Computed values

We ran DFT (r2SCAN) on Mg$_{2}$SrK$_{2}$S$_{4}$ (C2/m) (remark: without LO-TO splitting) and found that its top optical phonon is 405 cm-1. When Cd$_{3}$NiO$_{4}$ (Pmmm) is calculated with PBEsol+DMFT, the largest lasting moment of a d shell in the paramagnet is 1.906 μB and the largest instantaneous moment of a d shell is 1.931 μB. When Ga3Al3N2As4 (P3m1) (on the lattice of In3Al3N2As4) is calculated with DFT (r2SCAN) (remark: without LO-TO splitting), the top optical phonon is 641 cm-1. When Mo$_{4}$Ti$_{3}$Ta (Pmmm) is calculated with HISS (remark: doubtful: it relaxed to a cell whose proportions differ from the given one's by over 8%), the density of states within about 0.2 eV of the Fermi level is 0.925 states/eV per atom. We ran PET-MAD-S 1.6 (machine-learned potential) on ZrTa$_{2}$Mg (P4mm) (remark: without LO-TO splitting) and found that its top optical phonon is 237 cm-1. We ran HISS on TaAgCl$_{6}$ (R-3) (under 0.5 GPa pressure) and found that its theoretical band gap is 3.83 eV. When InLiC (F-43m) is calculated with PBEsol+D3(BJ) (remark: doubtful: the gap is so narrow that the bands may be inverted), the mean electron mass is 0.04 m_e. We ran rMS-RPBEl on Ga$_{5}$Sb$_{3}$Te$_{3}$ (Pmm2) and found that its volume is 31.6 Å³/atom. When Hg$_{2}$Mg$_{4}$Se$_{4}$TeS (Cm) is calculated with HSE12, the theoretical band gap is 1.66 eV. We ran AM05 on CdY2Ag (Fm-3m) and found that its energy of formation is -0.34 eV/atom. When Na$_{2}$GeTeO$_{6}$ (R-3) is calculated with hybrid DFT (HSE06), the lowest optical phonon at the zone centre (negative if imaginary) is 90.56 cm⁻¹. When YInLi$_{2}$Se$_{4}$ (P2/m) is calculated with DFT (r2SCAN) (remark: without LO-TO splitting), the top optical phonon is 274 cm-1. When Ag$_{2}$InKF$_{4}$ (Pm) is calculated with DFT (r2SCAN), the volume is 16.4 Å³/atom. When Ga5Al3TeSe7 (P3m1) (-0.75% biaxial strain in the (0001) plane) is calculated with r²SCAN+D3(BJ), the lowest optical phonon at the zone centre (negative if imaginary) is 12.26 cm⁻¹. We ran PBEsol0 on InGa2Al2As5 (I-4m2) and found that its theoretical band gap is 2.13 eV. We ran DFT (r2SCAN) on IrCdRbBrCl$_{5}$ (P1) and found that its highest zone-centre vibration of the computed cell is 317.1 cm⁻¹ and its energy of mixing from RbCdIrCl6 and RbCdIrBr6 in the P312 structure is -0.761 meV/atom.